With HSE06, we obtain for a silicon atom occupying an yttrium lattice site (Si$_{\mathrm{Y}}$) in bixbyite Y$_{2}$O$_{3}$ (charge 0, spin 1/2, on the Y site with 6 O at a mean 2.28 Å, about C1 symmetry, nucleus: O with 1 Si at 1.66 Å and 3 Y at 2.52 to 2.75 Å, 2.65 Å from the atom with the most spin) (remark: this charge is never the stable one) a ¹⁷O HFC principal value A$_{ii}$ (lowest in magnitude) of -34.4 MHz, an intermediate-magnitude principal value of the ¹⁷O hyperfine tensor of -34.9 MHz, a ¹⁷O HFC principal value A$_{ii}$ (greatest in magnitude) of -40.1 MHz and a core spin-polarisation contribution to A$_{iso}$(¹⁷O) of 0.57 MHz.
Calculations on the reaction CH2CHCCH* → CHCHCCH* + H* on Rh(100) with harmonic transition-state theory on r2SCAN+rVV10//rev-vdW-DF2 (remark: the same calculation in rev-vdW-DF2 missed its lab check on barriers) yield a log10 k$_{fwd}$ (s⁻¹) at 200 °C of 10.4, a log10 k$_{fwd}$ (s⁻¹) at 300 °C of 10.9, a log10 k$_{fwd}$ (s⁻¹) at 400 °C of 11.2, a log10 of the reverse rate constant in s⁻¹ at 300 °C, per site at unit coverages of 8.3 and a log₁₀ of the surface reaction probability per collision from the gas phase at 300 °C of 0.0.
With PBE0-D3(BJ) on r2SCAN+rVV10 geometries, we obtain for one Ar atom in ZrSiO$_{4}$ in non-crystalline form (energetically preferred site in one glass model, centered 2.42 Å from the nearest atom of the unperturbed network, closest approach Ar–O at 2.65 Å) (remark: not checked against measurements; a learned potential made the glass) an E$_{sol}$ (vs. free gas, < 0 if bound) of 0.47 eV.
With PBEsol on rescaled r2SCAN geometries, we obtain for an additional B atom in a-Ti$_{42}$Si$_{8}$N$_{50}$ (in one cell, at the highest saddle of the easiest endless path, with nearby atoms N 1.50, N 1.55, Ti 2.24, Ti 2.44, Ti 2.44, Ti 2.46, Ti 2.83 Å away, without zero-point energy) (remark: not checked against measurements; an unconverged hop may be higher; for H in metallic glasses such barriers are mostly above the measured ones; a learned potential made the glass) a Q$_{perm}$ per atom, from α-rhombohedral B of 1.37 eV and a diffusivity activation energy (E$_{a}$) of 2.49 eV.
With r2SCAN+rVV10 on rescaled r2SCAN geometries, we obtain for one B atom captured by the N monovacancy in ZrN (space group Fm$\bar{3}$m) (B in 6-fold Zr coordination) (remark: not checked against measurements) an interstitial B–vacancy binding energy without zero-point correction (positive = attractive) of 4.80 eV and a B–vacancy binding energy (relative to interstitial B, positive for attraction, with r2SCAN ZPE correction) of 4.81 eV.
With r2SCAN, we obtain for a Ga atom (with a share of the trapped electrons; neighbours O at 1.84, 1.93 and 2.01 Å; nearest metal Zn at 2.39 Å; 1.67 Å from the defect) at an O vacancy with one H 3.5 Å away (charge -1; as H on metal; the missing O was bonded to 1 Ga and 3 Zn; the metals nearest to the vacant site are Zn at 1.5 Å, Ga at 1.7 Å, Zn at 2.0 Å, In at 3.3 Å and Ga at 3.5 Å) in non-crystalline In–Ga–Zn oxide with [In]:[Ga]:[Zn] = 3:2:1 (remark: a learned potential made the glass; metals trap two of the electrons, and in HSE06 such forms are almost never as stable as charge +1) a Δn$_{s}$ in the atomic sphere relative to the same atom without the defect of 0.13.
Calculations on the reaction 3 Al(C2H5)3(g) + 2 NiCp(NO)(g) → Ni2Al3(s) + 2 CH2CHCHCH2(g) + 6 C2H4(g) + 3 C2H6(g) + 2 CO(g) + 1/2 H2(g) + N2(g) with ωB97M-V with measured sublimation enthalpies and rev-vdW-DF2's formation energy of the solid (remark: this method missed its lab check) yield a Δ$_{r}$H(298 K) of -5.57 eV.
Calculations on the reaction Zn(CH3)2(g) → ZnCH3* + CH3* (dissociative adsorption; ZnCH3 goes to the As atom and CH3 to the Ga atom) at two top atoms that face each other across a trough (bare Ga and bare As) on unpassivated clean GaAs(110) surface (1.35 nm² simulation cell) with r2SCAN+rVV10 yield a r(Zn-As), bond formed, in the product geometry of 2.37 Å and a r(C-Ga), bond formed, in the product geometry of 2.00 Å.
With r2SCAN+rVV10, we obtain for the band of the bend of OH bonded to three Al (mixed with the antisymmetric Al-O stretch of OH bonded to three Al; the lower in wavenumber of 2 such; 7 modes per cell) on chlorinated α-Al2O3(0001), with 5.1 terminal Cl and 5.1 bridging OH per nm² (slab model with a cell area of 1.4 nm²) (remark: such values missed their lab check in r2SCAN+rVV10; less sure, as it couples to atoms that were held) a harmonic vibrational frequency (intensity-weighted average) of 705 cm-1 and a ν̃_harm with H replaced by ²H of 623 cm-1.
Calculations on an O atom (neighbours In at 2.06 Å (which has 6 O), In at 2.07 Å (5 O), In at 2.14 Å (5 O)) in amorphous In-Ga-Zn oxide (In:Ga:Zn = 3:1:1) (defect-free, quenched sample 6, 1 eV broadening, energy scale calibrated to ZnO's measured peak) with r2SCAN with half a core hole (remark: such values missed their lab check; a learned potential made the glass) yield an O K-edge XANES onset energy at σ = 0.25 Mb of 531.11 eV, a centre of gravity of the oxygen K-edge X-ray absorption spectrum over 528–548 eV of 538.65 eV, an O K-edge XAS peak position (1st of 3 peaks) of 533.3 eV, a photon energy of O K-edge absorption peak 2 of 3 of 538.5 eV and an energy of the 3rd of 3 peaks in the O K-edge XAS spectrum of 541.3 eV.
Calculations on Mn on Al's site in luzonite Ga3AlAs4 (space group P-43m) (an ordered alloy) with HSE06 (remark: this method missed its lab check) yield a maximum stable charge state of 0.00 e and a lowest stable charge state of -1 e.
Calculations on atomic I adsorbed on Ni/Si-terminated NiSi(111) precovered with 5.2 I per nm² (periodic surface cell of 1.16 square nanometres) with rev-vdW-DF2 (remark: the layer rearranges into a higher form than its reference, and a lower one may exist) yield a q$_{ads}$ (Bader) of -0.43 e, a Δφ on adsorption of -0.09 eV and a highest unscaled harmonic adsorbate frequency ω$_{max}$ of 127 cm-1.
Calculations on a substitutional iron atom (Fe$_{\mathrm{C}}$) in diamond (C) (q = +1, 1 unpaired spin) with r2SCAN + T-matrix (remark: not checked against measurements; leaves out scattering by the defect's spin or reorientation) yield a lowest phonon resonance frequency (sharp or broad resonance) in the scattering phase shifts of 7.3 THz.
With DD-r2SCAN, we obtain for the lutetium–carbon complex (Lu$_{\mathrm{Hf}}$–C$_{\mathrm{O}}$) in m-HfO$_{2}$ (lowest formation energy configuration for each q) (remark: not checked against measurements) a trace of the relaxation volume tensor for q = +2, E$_{F}$ at the VBM of 1.1 Å^3 and a V$_{rel}$ (q = +2, E$_{F}$ = CBM) of 3.6 Å^3.
With rev-vdW-DF2, we obtain for Y on Mo's site beside a vacancy of Te in free-standing monolayer 2H-MoTe2 (remark: its spin or shape changed in this method; not checked against measurements) a binding energy (positive if bound) for neutral pair from neutral constituents of 0.77 eV.
Calculations on a 3-atom Re cluster on bare β-Si$_{3}$N$_{4}$(0001) (most favorable lying-down configuration) with r2SCAN+rVV10 (remark: the surface is metastable, as it has a lower form) yield a shortest Re-Re internuclear distance in the cluster of 2.34 Å, a shortest interatomic distance to N in the surface of 1.95 Å, a Bader charge transfer from the cluster to the support (positive when the cluster loses electrons) of 1.31 e, a net spin magnetization of the cluster by Hirshfeld partitioning of 0.9 μ_B and a cluster adhesion energy referenced to the unrelaxed gas-phase cluster in its supported shape (positive means bound) of 13.31 eV.
Calculations on the reaction SiBr3CH3* → SiBr3* + CH3* on Si/Ti-terminated C54-TiSi2(131) (axes a < b < c) with harmonic transition-state theory on optB88-vdW//rev-vdW-DF2 (remark: the same calculation in rev-vdW-DF2 missed its lab check on barriers; only an estimate, as no saddle converged; further bonds break past the saddle) yield a log10 k$_{fwd}$ (s⁻¹) at 200 °C of 6.7, a log10 k$_{fwd}$ (s⁻¹) at 300 °C of 7.6, a log10 k$_{fwd}$ (s⁻¹) at 400 °C of 8.3, a log10 of the reverse rate constant in s⁻¹ at 300 °C, per site at unit coverages of -2.2 and a log₁₀ of the surface reaction probability per collision from the gas phase at 300 °C of 0.0.
With LAK on r2SCAN geometries, we obtain for an O atom (bonded to 2 Ga and 1 Zn; 2.83 Å from the defect) at an O vacancy holding one H (charge +1; as H on metal; the missing O was bonded to 2 Ga and 1 Zn; nearest metals Ga at 1.6 Å, Zn at 2.4 Å, Ga at 2.4 Å, Ga at 3.1 Å and Ga at 3.1 Å) in gallium zinc oxide (amorphous, 2 Ga per 1 Zn) (remark: such values missed their lab check; a learned potential made the glass) a ¹⁷O quadrupolar coupling constant C_Q of 5.58 MHz.
With optB88-vdW//rev-vdW-DF2, we obtain for CHOH(ads) on Ru(10$\bar{1}$5) at a preadsorbed DMBD coverage of 1.2 nm⁻² (1.69 nm² cell, dmbd: 2,3-dimethylbutadiene) (remark: the same calculation in rev-vdW-DF2 missed its lab check on clean surfaces; the clean surface's cell may differ in width) an adsorption energy difference from the bare surface (positive if weaker) of -0.12 eV.
Calculations on a molybdenum atom occupying a tin lattice site (Mo$_{\mathrm{Sn}}$) in tetragonal rutile SnO$_{2}$ (charge +1, spin 1/2, about D2h symmetry, nucleus: Sn with 6 O at 2.06 to 2.11 Å, 3.73 Å from the atom with the most spin, mean of 4 alike) with PBEsol on HSE06 geometries (remark: the isotropic part lacks core polarization) yield an isotropic component of the tin-119 hyperfine tensor of -34.9 MHz and an anisotropic ¹¹⁹Sn hyperfine coupling constant b (A∥ = a + 2b) of -5.11 MHz.
With r2SCAN, we obtain for an O atom (bonded to 3 In and 1 Ga; 3.71 Å from the defect) at an O vacancy holding one H (charge -1; as H on metal; the missing O was bonded to 2 In and 1 Ga; nearest metals Ga at 1.8 Å, In at 2.0 Å, In at 2.4 Å, In at 3.4 Å and In at 3.5 Å) in amorphous In-Ga oxide (In:Ga = 2:1) (remark: not checked against measurements; a learned potential made the glass; it may ionize in a larger cell; metals trap two of the electrons, and in HSE06 such forms are almost never as stable as charge +1; includes a lasting rearrangement of the glass; without the cell's charged background, about 0.2 eV higher per unit of positive charge; with the core hole its sign may differ) an initial-state O 1s binding energy relative to the average for oxygen in the defect-free film of -0.39 eV and an initial-state oxygen 1s core-electron binding energy minus that of the same atom without the defect of 0.09 eV.
With rev-vdW-DF2//r2SCAN+rVV10, we obtain for the reaction Ca(tfac)* + Htfac(g) → Ca(tfac)2* + H* (on O) (tfac = trifluoroacetylacetonate) at a top Ca atom (originally bonded to 5 O) on CaO(100) at zero adsorbate coverage (in-plane supercell area: 1.37 nm2) (remark: not checked against measurements) a ΔE$_{uptake}$ of the ligand of -2.21 eV.
Calculations on the sodium–gallium complex (Na$_{\mathrm{Mg}}$–Ga$_{\mathrm{Mg}}$) in MgO (charge -1, spin 1/2, about C2v symmetry, nucleus: Na with 6 O at 2.21 to 2.23 Å, part of the defect, 2.89 Å from the atom with the most spin) with PBEsol on HSE06 geometries (remark: this charge is never the stable one; the isotropic part lacks core polarization) yield a ²³Na isotropic hyperfine coupling constant of 4.71 MHz and a b(²³Na) [A∥ = a + 2b] of 0.36 MHz.
With HSE06, we obtain for interstitial iron (Fe$_{\mathrm{i}}$) in ordered In$_{0.25}$Al$_{0.75}$P (space group P$\bar{4}$3m) (alloy with an ordered atomic arrangement) (remark: a lower state may be missing; less sure for a partly filled d or f shell; the host's gap may be too narrow; this method missed its lab check) a double donor level (+2/+1) above E$_{v}$ of 0.83 eV, a double donor level (+2/+1) below E$_{c}$ of 1.57 eV, a donor level (+1/0) above E$_{v}$ of 2.02 eV and a donor level (+1/0) below E$_{c}$ of 0.38 eV.
Calculations on the band of the Si-O stretch of OH bonded to Si (mixed with the motion of the slab's own bonds; bend of OH bonded to Si; the higher in wavenumber of 2 such; one mode per cell) at the reacting site after the step O-H* + O-Si(nPr)Cl2* → (O)2Si(nPr)Cl* + HCl (earlier: Si(nPr)Cl3 binds at O-H and loses Cl as HCl) on amorphous SiO2 with 4.1 OH per nm² (1.5 nm² cell) with PBEsol (remark: one small patch, and a learned potential made the glass; the product may have lower forms) yield an average bond length for the stretching mode of 1.608 Å.
With r2SCAN-D4/SMD//B3LYP-D4, we obtain for the cleavage of the Zr-O bond in Zr(OSiH$_{3}$)$_{2}$(OH)-OSiH$_{3}$ (a model cluster for Zr silicate) by aqueous HF (microsolvated by 3 extra waters, 1 mol/L etchant, metal binds the entering ligand first) (remark: this method missed its lab check; includes the metal's uptake of water; the metal may hold too few waters; forms with a further bridge, which can be much lower, were left out) a G(product complex) − G(separated reactants) at 25 °C of -38.5 kJ/mol.
Calculations on CH2CH2OH adsorbed on Ir(111) precovered with 7.8 Cl per nm² (1.03 nm² cell) with rev-vdW-DF2 (remark: this method missed its lab check on clean surfaces; the layer rearranges into a higher form than its reference, and a lower one may exist; the search may have missed a lower arrangement of the layer) yield a ΔE$_{f}$ (vs. CH$_{4}$(g), H$_{2}$O(g), H$_{2}$(g)) of 2.03 eV and an adsorption energy difference from the bare surface (positive if weaker) of 0.88 eV.
Calculations on the etch step (*Ge)(*Si)(*SiF)GeF + HF(g) → (*Ge)(*Si)GeF2 + *SiHF (HF breaking the Ge-Si dimer bond) on Si$_{0.5}$Ge$_{0.5}$(100)-(2×1):F (one F per dimer atom) (reacting Ge with initial Ge–F 1.75 Å, Ge–Si 2.40 and 2.47 Å and Ge–Ge 2.44 Å, 2.47 Å bond cleaved, 1.22 nm² supercell) with HSE06-D3(BJ)//r2SCAN+rVV10 with a ωB97M-V cluster correction (remark: not checked against measurements; one random arrangement of the alloy) yield a reactant adsorption energy (negative if bound) of -0.49 eV and a product energy minus the sum of the isolated reactant energies of -0.82 eV.
Calculations on a vacant titanium site (Va$_{\mathrm{Ti}}$) in rutile TiO$_{2}$ (space group P4$_{2}$/mnm) (spin-polarized, total moment 1 μB at charge state -1 and 0 μB at charge state -2, not the lowest-energy structure but a metastable one at charge state -2) with r2SCAN (remark: one charge is never the lowest (negative U); depends on the cell's size; such values missed their lab check) yield an effective harmonic phonon energy of the q = -1 potential energy curve in the -1/-2 configuration coordinate diagram of 32 meV, a reorganization energy in charge state -2, from the optimized geometry of charge state -1 of 1.29 eV, a mean number of phonons emitted (Huang–Rhys factor) on relaxing in charge state -2 from the charge -1 geometry of 30 and an effective harmonic phonon energy of the q = -2 potential energy curve in the -1/-2 configuration coordinate diagram of 38 meV.
Calculations on the product complex (PC) for the ligand exchange WBr5(g) + Al(CH3)3(g) → W(CH3)Br4(g) + Al(CH3)2Br(g) (doublet spin state) with ωB97X-D3(BJ) yield a S − S(separated reactants) at 298 K and 1 bar of -192.9 J/(mol K), an internuclear distance R(Br–Al) of the additional bond between the two reactant fragments of 2.47 Å, a Mayer bond index of the additional Br–Al bond joining the two reactants of 0.56, a Σq_Hirshfeld (atoms of reactant 1) of 0.06 e and an α minus β electron population on the first reactant's atoms of 1.00.
With rev-vdW-DF2//r2SCAN+rVV10, we obtain for the reaction YI* + F* + SiI4(g) → YI2* + SiFI3(g) at a top Y atom (originally bonded to 8 F) on YF$_{3}$ (010) (in-plane supercell area: 1.66 nm2) (remark: not checked against measurements) a ΔE$_{uptake}$ of the ligand of -0.22 eV.
With r2SCAN+rVV10, we obtain for the reaction H2O(g) → O(surface) + H2(g) on bare InP(110) following oxygen adsorption, 4.1 × 10¹⁴ cm⁻² O added (in-plane supercell area: 1.47 nm2) (remark: this method missed its lab check on metals; a rebuilt layer, which a real surface needn't reach) an integral reaction energy at this coverage, averaged from zero coverage of -0.59 eV.